Computed values

Q: What does DFT (PBEsol) give for YNi2In (space group Pmma)?
A: The a-axis length is 5.023 Å, the lattice constant b is 3.953 Å, the lattice constant c is 6.935 Å, the mass per unit volume is 7.746 g/cm³, the mean nearest-neighbour distance is 2.540 Å and the average nearest-neighbor distance around Y (CN = 13) is 3.050 Å.

Task: estimate the DFT (PBEsol) result for Mg2 Ti1 Zn1 (space group P4/mmm).
Answer: a-axis length 4.039 Å, lattice constant c 4.303 Å, mass per unit volume 3.829 g/cm³, mean nearest-neighbour distance 2.856 Å and average nearest-neighbor distance around Zn (CN = 12) 2.919 Å